{"compound": "baddeleyite (ZrO2)", "system": "complex formed by substitutional Ga on the Zr site and substitutional N on the O site, +3 charge state, spin-1/2, at the O site with 3 Zr neighbors at an average distance of 2.09 Å, near-C1 symmetry", "method": "HSE", "integrated spin density summed over all Ga sites [electrons]": 0.02, "integrated spin density summed over all N sites [electrons]": 0.54, "integrated spin density summed over all O sites [electrons]": 0.41, "integrated spin density summed over all Zr sites [electrons]": 0.04}
{"compound": "wurtzite GaN", "space_group": "P63mc", "system": "Mg on Ga's site next to Mg on Ga's site, charge -1, spin 1/2, about Cs symmetry", "method": "HSE", "integrated spin density summed over all Ga sites [electrons]": -0.02, "integrated spin density summed over all Mg sites [electrons]": 0.03, "integrated spin density summed over all N sites [electrons]": 0.99}
{"compound": "beta-Ga2O3", "system": "complex formed by substitutional In on the Ga site and a Ga vacancy defect, -2 charge state, S = 1/2, on a 4-fold coordinated Ga site (mean Ga–O distance 1.84 Å) and a 6-fold one (mean Ga–O distance 2.00 Å), near-Cs symmetry", "method": "HSE", "integrated spin density summed over all Ga sites [electrons]": -0.02, "integrated spin density summed over all In sites [electrons]": 0.00, "integrated spin density summed over all O sites [electrons]": 1.02}
{"compound": "cubic GaP", "system": "complex formed by substitutional O on the P site and substitutional S on the P site, +1 charge state, S = 1/2, symmetry close to Cs", "method": "DD-PBE0 on HSE06 geometries", "remark": "this charge is never the stable one", "integrated spin density summed over all Ga sites [electrons]": 0.56, "integrated spin density summed over all O sites [electrons]": 0.10, "integrated spin density summed over all P sites [electrons]": 0.29, "integrated spin density summed over all S sites [electrons]": 0.06}